DFT results

| crystal | symmetry | theory | result |
|---|---|---|---|
| B2 GdRh | - | DFT (r2SCAN) | stiffness matrix element C11 156 GPa; stiffness matrix element C12 85.6 GPa; stiffness matrix element C44 31.4 GPa |
| Gd3 Sn7 | Cmmm, No. 65 | DFT (r2SCAN) | interband ε2 at 3 eV 15; interband ε2 at 5 eV 6.9 |
| C26H34N4O10 | P-1 | r²SCAN+SOC | r²SCAN bandgap including SOC 3.35 eV |
| Al1 Bi4 Sr4 | P4_2/nmc, No. 137 | r²SCAN+rVV10 | spectral reflectance R(λ) at 450 nm 37 %; spectral reflectance R(λ) at 550 nm 33 %; spectral reflectance R(λ) at 633 nm 30 %; spectral reflectance R(λ) at 650 nm 30 % |